First-principles data

monoclinic P2 Se1 [P2_1/m] by r2SCAN+rVV10 => mean atomic volume 21.3 A^3/atom
CaLuAlO4 [Pnma], random alloy by DFT (r2SCAN) => mean atomic volume 11.3 A^3/atom
CrxMn1−xB4 (x = 0.75) [Pnnm], random substitutional alloy by DFT (r2SCAN) => mean atomic volume 7.3 A^3/atom
FexAl1−xBO3 (x = 0.75) [R-3c], random substitutional alloy by r2SCAN+U => mean atomic volume 8.7 A^3/atom
AuGaI2Br2 [P1] by r2SCAN+rVV10 => mean atomic volume 35.3 A^3/atom
Ca1−xLax (x = 0.254) [Fm-3m], random substitutional alloy by DFT (r2SCAN) => mean atomic volume 41.6 A^3/atom
hexagonal N2 Se1 Zr2 [P6_3/mmc] by DFT (r2SCAN) => mean atomic volume 15.3 A^3/atom
monoclinic Cl8 In1 Ta1 Tl2 [P2/m] by r2SCAN+rVV10 => mean atomic volume 31.4 A^3/atom